First-principles data

LiBS2 [I-42d]
functional: TASK
computed energy difference ΔEg between the smallest direct and fundamental band gaps in TASK: 0.00 eV

Cs4PaO5 [I4]
functional: TASK
computed energy difference ΔEg between the smallest direct and fundamental band gaps in TASK: 0.07 eV